First-principles data

Q: What does r2SCAN+rVV10 give for C2/m CuAl(001) on R-3m Ba3V2O8(01-12) (remark: this method failed a lab check: work of separation)?
A: The work of separation is 1.04 J/m².

Q: What does r2SCAN with hybrid band edges give for the a-Si0.6Al0.4O0.4N0.93–4H-SiC interface (remark: a learned potential made the glass)?
A: The hole barrier is 0.526 eV.

Task: estimate the r²SCAN result for a-Al2O3 covered by largely disordered Hf3Pt (remark: a learned potential made the glass; this method failed its lab check).
Answer: effective work function 3.312 eV

Task: estimate the r2SCAN+rVV10 result for the ZrSiO4 (110)/Al4CO4 (010) interface.
Answer: work of separation 1.10 J/m², shortest distance across 1.86 Å and interface dipole 0.52 eV